Simulation summary

interstitial oxygen near the interface of SiO2 with Si0.75Ge0.25(001) pseudomorphically strained to Si (3.7 Å deep in a-SiO2 from interface 2, 1 O + 1 Si bonded in charge state 0, 2 Si bonded in charge state -2) was studied in HISS (remark: one site in one model; the defect moves or rebonds away from this site; its depth differs with its charge; the same calculation in HSE06 missed its lab check), where its Et − Ev (-1/-2), Si0.75Ge0.25 equals 0.89 eV.

a Ge vacancy near the interface of HfO2/SiO2 on Si0.75Ge0.25(001) strained to Si (1.7 Å into the Si0.75Ge0.25 from interface 4, the lower (001) face of Si0.75Ge0.25 against SiO2, at a site bonded to 4 Si) was studied in HISS (remark: one site in one model; one charge is only metastable; the defect moves or rebonds away from this site; includes a wider rearrangement of the stack; its rebonding leaves an atom further out short of a bond; not converged with the cell's size; the same calculation in HSE06 missed its lab check), where its Et − Ev (+2/0), Si0.75Ge0.25 equals -0.60 eV.